DFT results

According to DFT-PBEsol, monoclinic TaNbTiSi6 (P2) has an elastic Debye temperature of 644.6 K.

At the DFT-PBEsol level, monoclinic NiCu2Sn4 (C2/m) shows an elastic Debye temperature of 278.3 K.

At the DFT-PBEsol level, M'-lutetium orthotantalate (P2/c) shows an elastic Debye temperature of 391.8 K.

According to DFT-PBEsol, orthorhombic In2GaBBi2Sb2 (Pmm2) has an elastic Debye temperature of 184.9 K.

At the Stillinger-Weber (force field) level, orthorhombic ordered Cd0.5Hg0.25Zn0.25Te0.75S0.25 (Pmm2) shows an elastic Debye temperature of 199.8 K.

At the DFT-PBEsol level, tetragonal TiNbMoAl (P4mm) shows an elastic Debye temperature of 438.7 K.

At the HISS level, BaNb2O6 (Pbam) shows an elastic Debye temperature of 478.8 K.

According to SevenNet-0 (machine-learned potential), tetragonal ordered Mg0.5Cd0.5O (I-42d) has an elastic Debye temperature of 350.1 K.

At the DFT-PBEsol level, tetragonal Ti2MoSn (P4/mmm) shows an elastic Debye temperature of 377.0 K.

At the DFT-PBEsol level, orthorhombic InAlBSb3 (Pmn21) shows an elastic Debye temperature of 270.2 K.

According to DFT-HSE06, V2In (I4/mmm) has an elastic Debye temperature of 467.2 K.

According to PBEsol+D3(BJ), tetragonal Ba2HfSe4 (I4/mmm) has an elastic Debye temperature of 224.2 K.

At the DFT-PBEsol level, monoclinic RbTl2InBr4 (P2/m) shows an elastic Debye temperature of 115.7 K.

At the DFT-PBEsol level, tetragonal Mg3Zr (P4/mmm) shows an elastic Debye temperature of 380.7 K.

At the DFT-PBEsol level, RbSc2Cl7 (Cmmm) shows an elastic Debye temperature of 304.3 K.

According to vdW-DF3-opt2, tetragonal Ni2CuIn (P4/mmm) has an elastic Debye temperature of 376.3 K.

At the DFT-PBEsol level, trigonal KTlO2 (P-3m1) shows an elastic Debye temperature of 270.1 K.

At the PET-OMAD-S (machine-learned potential) level, orthorhombic GaAl5P3Sb3 (Pmm2) shows an elastic Debye temperature of 334.2 K.

At the DFT-PBEsol level, trigonal GaSnO3 (P-31m) shows an elastic Debye temperature of 390.9 K.

According to DFT-PBEsol, tetragonal BaYSe2F (P4/mmm) has an elastic Debye temperature of 283.9 K.

At the DFT-HSE06 level, rhombohedral GaSbAs2 (R-3m) shows an elastic Debye temperature of 315.8 K.

According to DFT-PBEsol, tetragonal In2BP3 (I-4m2) has an elastic Debye temperature of 362.1 K.

At the DFT-PBEsol level, monoclinic Ga2Al2N3Sb (C2) shows an elastic Debye temperature of 480.1 K.

At the DFT-PBEsol level, hexagonal SrSiTeO6 (P-6c2) shows an elastic Debye temperature of 482.4 K.